First-principles data

Q: What does ωB97M-V//ωB97X-D3(BJ) give for the gas-phase dissociation Ni(CO)2(PF3)⁺ → Ni(CO)(PF3)⁺ + CO (remark: not checked against measurements; far from the other functionals; the double hybrid and the other functionals disagree)?
A: The dissociation energy at 0 K is 0.96 eV.

Q: What does HSE06 on r²SCAN geometries give for an O atom (bonded to 3 Ga; 3.94 Å from the defect) at interstitial H (charge -1; as a hydroxyl; nearest metals In at 2.6 Å, In at 2.7 Å, Ga at 2.8 Å, In at 2.8 Å and In at 3.0 Å) in amorphous InGaZnO4 generated with a cooling rate of 270 K/ps (remark: such values missed their lab check; a learned potential made the glass; metals trap two of the electrons, and in HSE06 such forms are almost never as stable as charge +1; includes a lasting rearrangement of the glass)?
A: The C_Q(¹⁷O) is 5.80 MHz.

Task: estimate the r²SCAN-D4//ωB97X-D3(BJ) result for the gas-phase dissociative electron attachment e⁻ + SnH2(NMe2)2 → SnH2(NMe2) + NMe2⁻ (remark: not checked against measurements).
Answer: thermochemical reaction threshold ΔE(0 K) 1.69 eV

Task: estimate the ωB97M-V/SMD//B3LYP-D4 result for the aqueous cleavage of the Si-O bond of SiF3-OAs(OH)2 (a cluster model of arsenic-doped oxide) by F⁻ (1 M etchant, 3 more waters treated explicitly, associative channel) (remark: this method missed its lab check).
Answer: electronic energy of the adduct (third intermediate) referenced to the infinitely separated reactants -97.4 kJ mol⁻¹, ΔEel(separated reactants → TS4, Si–O scission) -92.1 kJ mol⁻¹ and E_elec(PC) rel. to isolated reactants -106.4 kJ mol⁻¹

Task: estimate the RPBE//r²SCAN+rVV10 result for the reaction Al(C2H5)* + F* + Zn(C2H5)2(g) → Al(C2H5)2* + ZnF(C2H5)(g) at a top Al atom (originally bonded to 4 F and 2 O) on amorphous-state AlOF (1.39 nm² cell of a rebuilt version of the surface) (remark: not checked against measurements; a state may be metastable; one site of one small amorphous model).
Answer: reaction energy of the ligand's uptake 1.98 eV

Task: estimate the r²SCAN+rVV10 result for a full inhibitor layer of butylsilane (bound by SiH3(nBu) → SiC4H11* + ½ H2) on clean Cu(111) (lateral cell area 1.48 nm², 6.1 molecules per square nanometre) (remark: this method missed its lab check on layers' densities and losses; a denser layer of further products may form).
Answer: average energy change of the reaction per molecule -1.10 eV and reaction energy of putting back the most weakly held molecule -1.26 eV

Q: What does RPBE on rescaled r²SCAN geometries give for a freestanding nanowire (growth direction [100], diameter 0.84 nm) of RhSi (P213, #198) (Rh10Si10 per period, 20 atoms in total) (remark: this method missed its lab check on elements' work functions)?
A: The Φ is 4.54 eV.

Q: What does ωB97X-D3(BJ) give for the reactant complex of the gas-phase insertion SiCl(CH3)3 + SiH2 → CH3Si(CH3)2SiH2Cl (singlet)?
A: The interatomic distance R(Si-Cl) for the bond cleaved during the reaction is 2.13 angstrom, the Si-Cl Mayer bond order (bond broken by the reaction) is 0.88, the interatomic distance for the Si-Si bond made in the reaction is 3.73 angstrom, the bond order (Mayer) of the Si-Si bond created by the reaction is 0.03, the r_Si–Cl (bond formed during the reaction) is 2.48 angstrom and the MBO(Si–Cl) for the bond formed during the reaction is 0.44.